Simulation summary

Calculations on Pb4Se3Te [Cmmm] with MACE-MPA-0 (machine-learned potential) yield a volume of 31.6 Å³ per atom. Calculations on Cu3ZnGa2 [P4/mmm, No. 123] with N12 yield a volume of 13.2 Å³ per atom. With PBEsol, we obtain for In2GaAl2N5 [R3m, No. 160] a volume of 12.6 Å³ per atom. Calculations on In3Ga2AsSb4 [Imm2] with PET-MAD-S 1.6 (machine-learned potential) yield a volume of 31.2 Å³ per atom. Calculations on InBiTe2 [R3m, No. 160] with rSCAN yield a volume of 35.5 Å³ per atom. Calculations on TiNbAl6 [P4/mmm, No. 123] with SevenNet-0 (machine-learned potential) yield a volume of 16.0 Å³ per atom. Calculations on Al4BAs3Sb2 [R3m, No. 160] with r²SCAN+D3(BJ)-ATM yield a volume of 23.4 Å³ per atom. Calculations on SrZrAu2 [P4/mmm, No. 123] with HSE06 yield a volume of 23.7 Å³ per atom. Calculations on In2AlP2As [P3m1] (+1% biaxial strain in the (0001) plane) with r²SCAN yield a volume of 25.1 Å³ per atom. With PBEsol, we obtain for SrMg2N2 [P-3m1, No. 164] (ε_[1-100] = +0.75%, uniaxial) a volume of 14.3 Å³ per atom. With optB88-vdW, we obtain for BeZnSi2Bi4 [I-4] a volume of 29.6 Å³ per atom. Calculations on AlB4N5 [I-4, No. 82] (biaxial ε∥ = +4.5%, (001) plane) with rSCAN yield a volume of 7.1 Å³ per atom.